DFT results

ωB97M-V//ωB97X-D3(BJ) predicts that gaseous SnS (name: tin monosulfide) (remark: not checked against measurements) has a vertical ionization energy of 9.36 eV, an adiabatic ionization energy of 9.08 eV, a vertical electron affinity of 0.83 eV, an adiabatic electron affinity of 0.96 eV and an anion vertical detachment energy of 1.03 eV.
B2GP-PLYP-D3(BJ)//ωB97X-D3(BJ) predicts that gaseous AlCl3(PMe3) (name: trichloro(trimethylphosphine)aluminium) (remark: not checked against measurements) has a vertical ionization energy of 10.00 eV and an adiabatic ionization energy of 9.11 eV.
r²SCAN-D4//ωB97X-D3(BJ) gives gaseous RuCpCl(CO) (name: carbonylchloro(cyclopentadienyl)ruthenium) (remark: not checked against measurements) a vertical ionization energy of 8.00 eV, an adiabatic ionization energy of 7.83 eV, a vertical electron affinity of 1.42 eV, an adiabatic electron affinity of 1.83 eV and an anion vertical detachment energy of 2.02 eV.
ωB97M-V//ωB97X-D3(BJ) gives gaseous CHF2CH2 (name: 2,2-difluoroethyl radical) (remark: not checked against measurements) a vertical ionization energy of 10.15 eV, an adiabatic ionization energy (the cation is rearranged) of 7.45 eV, a vertical electron affinity of 0.77 eV, an adiabatic electron affinity (the anion is in loosely held pieces) of 1.89 eV and an anion vertical detachment energy (the anion is in loosely held pieces) of 4.26 eV.